We ran r2SCAN+rVV10 on Fr3Ag3As2 (space group R-3m) and found that its valence-band hole effective mass within the ab plane is 1.3 mₑ and its c-axis hole effective mass is 1.2 mₑ.
When BaAg6Te4 (space group Cm) is calculated with r2SCAN+rVV10, the hole effective mass along [010] is 0.13 mₑ, the hole effective mass mh* at 5° from [001] is 0.77 mₑ and the hole effective mass at 5 degrees from the direction perpendicular to the bc plane is 1.2 mₑ.
When NbS2Cl2 (space group C2/m) is calculated with r2SCAN+rVV10, the mh* (31° from c*) is 1.0 mₑ, the hole effective mass along [010] is 5.6 mₑ and the hole eff. mass (31° from a) is 11 mₑ.
When CoTiI6 (space group C2/m) is calculated with r2SCAN+U+rVV10, the hole effective mass at 2 degrees from the direction perpendicular to the bc plane is 1.1 mₑ, the hole effective mass along [010] is 1.2 mₑ and the hole effective mass mh* at 2° from [001] is 1.4 mₑ.
We ran r2SCAN+rVV10 on Tl2Pb3Br8 (space group C2/m) and found that its mh* (20° from c*) is 0.45 mₑ, its hole effective mass along [010] is 2.5 mₑ and its [10−1] hole mass is 2.9 mₑ.
We ran r²SCAN on NiZr2S4 (space group Cm) and found that its effective mass of holes in a direction inclined at 16° to [10−1] is 0.37 mₑ, its hole effective mass along [010] is 0.39 mₑ and its effective mass of holes in a direction inclined at 27° to [101] is 1.3 mₑ.
We ran r2SCAN+rVV10 on BaSrCdAsP (space group Cmc21) and found that its a-axis hole effective mass is 0.23 mₑ, its hole effective mass along [010] is 0.70 mₑ and its c-axis hole effective mass is 1.4 mₑ.
We ran r²SCAN on CaMgSnF6 (space group P312) and found that its valence-band hole effective mass within the ab plane is 2.1 mₑ and its c-axis hole effective mass is 1.7 mₑ.